formula & space group & system & method & remark & OER driving force of photogenerated holes at pH 7 from HSE06 [eV] \\
\hline
(NH$_{4}$)$_{2}$ThW$_{6}$(HS$_{3}$)$_{2}$(S$_{2}$)$_{4}$S$_{2}$Cl$_{12}$(1 0 $\bar{1}$) slab & P$\bar{1}$ & against: water & band alignment (HSE06, as a correction to r2SCAN+rVV10) & about 0.8 eV more on a face of like energy & 0.61 \\